Simulation summary

formula	system	functional	remark	effective coordination number of Al	mean bond length of Al [Å]	effective coordination number of Hf	mean bond length of Hf [Å]	effective coordination number of Ta	mean bond length of Ta [Å]
tetragonal (P42/nmc) HfO2 co-doped with 6.25 at.% Al and 6.25 at.% Ta (cation basis)	stress-free, one quasi-random Hf28Al2Ta2O64 cell	r2SCAN+rVV10	the tetragonal cell is distorted, and is tetragonal only on average	4.0	1.799	6.3	2.114	6.3	2.029